DFT results

formula & symmetry & case & method & substitution energy [eV] \\
\hline
chalcopyrite MgSiAs2 & - & copper-for-magnesium substitution, 1/16 substitution & MACE-MPA-0+D3(BJ) (machine-learned potential) & 1.45 \\
PdAgO3 & Cmmm & sulfur-for-oxygen substitution (3-fold site), 1/18 substitution & MACE-MPA-0 (machine-learned potential) & 0.85 \\